Crystal  Case  Functional  Remark  Average length of the stretching bonds [Å]
Q³ α-cristobalite SiO₂(101) surface (4.9 SiOH nm⁻²)  band of the O-H stretch of OH bonded to Hf and Zn (one mode per cell) at the reacting site after the step Hf-O-H* + ZnEt2 → Hf-O-ZnEt* + C2H6 (earlier: HfCl4 binds at O-H and loses Cl as HCl, then H2O replaces the grafted group's Cl with OH, releasing HCl (three times)), 1.6 nm² surface cell  rev-vdW-DF2  the product may have lower forms  0.968
β-Si3N4(0001) with 6.0 NH2 and 6.0 NH per nm²  band of the Hf-N stretch of N bonded to two C and Hf (one mode per cell) at the reacting site before the step N-Hf(NH2)(NEtMe)2* + NH3 → N-Hf(NH2)2(NEtMe)* + HNEtMe (earlier: Hf(NEtMe)4 binds at N-H and loses NEtMe as HNEtMe, then NH3 replaces the grafted group's NEtMe with NH2, releasing HNEtMe), 1.5 nm² cell  GGA-PBEsol  -  2.063